First-principles data

We ran HSE06 on r2SCAN geometries on an O atom (bonded to 4 In at 2.08 to 2.54 Å) in amorphous form of In$_2$O$_3$ (defect-free, quenched sample 1) (remark: such values missed their lab check; a learned potential made the glass) and found that its ¹⁷O NMR quadrupolar coupling parameter C_Q is -2.93 MHz.
When an O atom (bonded to 4 In at 2.05 to 2.21 Å) in amorphous indium zinc oxide with an atomic In:Zn ratio of 5:1 (defect-free, quenched sample 1) is calculated with HSE06 on r2SCAN geometries (remark: such values missed their lab check; a learned potential made the glass), the ¹⁷O NMR quadrupolar coupling parameter C_Q is -1.53 MHz.
When a H$_{\mathrm{i}}$-La$_{\mathrm{Zr}}$ pair in baddeleyite (ZrO$_2$) (charge -2, C1 symmetry) is calculated with RPBE at r2SCAN's lattice, the average H–Zr bond length (2 bonds of the defect H, 72-site supercell, single k-point) is 2.091 Å.
When the gas-phase DEA reaction ZnH(NH$_2$) + e⁻ → Zn(NH$_2$) + H⁻ is calculated with r2SCAN-D4//ωB97X-D3(BJ) (remark: not checked against measurements), the thermodynamic energy threshold E$_{thr}$ at 0 K is 2.72 eV.
We ran transition-state theory on optB88-vdW//r2SCAN+rVV10 on tetraisopropoxohafnium adsorbed on clean (0001) surface of ruthenium (1.57 nm² cell, gas at 10 Pa) (remark: not checked against measurements) and found that its log₁₀ of the equilibrium fractional surface coverage of the undissociated molecule at 250 °C, reactions excluded is 0.0.
We ran HSE06 on a Va$_{\mathrm{O}}$-N$_{\mathrm{O}}$ pair in corundum (Al$_2$O$_3$) (charge +2, spin 1/2, about C1 symmetry, nucleus: N with 4 Al at 1.86 to 2.21 Å, part of the defect and with the most spin) and found that its atomic p spin population ρ$_p$ (PAW sphere) is 0.533 electrons.
We ran r2SCAN on Cr$_{\mathrm{Ga}}$ in ZnInGaO$_4$ (zinc indium gallium oxide) in No. 160 and found that its m$_{loc}$(Cr), q = 0, PAW-sphere projection is 2.57 μB.
We ran r2SCAN+rVV10//rev-vdW-DF2 on CoH(PF$_3$)$_4$* → CoH(PF$_3$)$_3$* + PF$_3$* on Si-terminated CoSi$_2$(111) (remark: the same calculation in rev-vdW-DF2 missed its lab check) and found that its forward barrier E$_a$,fwd, referenced to the adsorbed reactant is 1.90 eV and its transition-state energy relative to the gas-phase reactant is 1.29 eV.